First-principles data

TlNbOI4 (#5) / r2SCAN+rVV10 / average electron effective mass 0.73 m₀